Simulation summary

Crystal	Symmetry	System	Functional	Energy relative to the unstrained structure [meV per atom]	⟨σ∥⟩ (tension positive) [GPa]
cubic GaPtZrLi	F-43m, cubic	+3% isotropic strain within the (001) plane	DFT (PBEsol)	14.41	5.038